Simulation summary

Crystal & Space group & Case & Theory & Remark & Result \\
\hline
AlCs$_{6}$Sb$_{3}$ & No. 11 & Sn substitutional on Sb (Sn$_\text{Sb}$) (8-fold site), 1 out of 12 & SCAN0 & - & total spin magnetic moment of the cell 1 μB; maximum site-projected spin moment 0.291 μB \\
Ba$_{2}$CrNbO$_{6}$ & No. 225 & Sc substitutional on Cr (Sc$_\text{Cr}$), 1 out of 4 & DFT-PBEsol & not the ground state & total spin magnetic moment of the cell 9 μB; maximum site-projected spin moment 2.399 μB \\
AgBiSBr2 & Cmcm & neutral Bi-on-Ag antisite, 30-atom cell & r2SCAN+D3(BJ) & doubtful & total spin magnetic moment of the cell 0.500 μB; maximum site-projected spin moment 0.172 μB \\
BiO$_{4}$Te & No. 1 & Pb substitutional on Bi (Pb$_\text{Bi}$) (site 3 of 3), 1 out of 8 & r2SCAN+rVV10 & doubtful & total spin magnetic moment of the cell 1 μB \\
tetragonal SrTiO3 & I4/mcm & W substituting for Sr, 1 in 8 & EV93 & - & total spin magnetic moment of the cell 4 μB \\
ZrSiO4 & I41/amd & Na substituting for Si, 1 in 6 & DFT-PBEsol & - & total spin magnetic moment of the cell 3 μB; maximum site-projected spin moment 0.769 μB \\
rutile vanadium dioxide & - & Se substitutional on O (Se$_\text{O}$), 12.5% Se doping & DFT-HSE06 & - & total spin magnetic moment of the cell 4 μB; maximum site-projected spin moment 1.119 μB \\
sodalite-type tetracalcium trialuminate & - & Mo substitutional on Ca (Mo$_\text{Ca}$), 1 out of 8 & TASK & - & total spin magnetic moment of the cell 2 μB; maximum site-projected spin moment 1.472 μB \\